VO2 (vanadium dioxide) (Pnma, no. 62) / PW91 (remark: doubtful: it includes the strain energy of another functional's geometry) / E_f: -2.38 eV per atom; vs lab value: V2O4 (P21/c): formation enthalpy = -342 kcal/mol, or -2.47 eV/atom (298 K)